Simulation summary

Q: What does GGA-PBEsol give for Hf_Nb (next to 3 C and 3 O) in Nb₂CO (space group P6̄2m) (16.7% Hf)?
A: The electronic density of states near the Fermi level (within about 0.4 eV) is 0.133 states/eV per atom.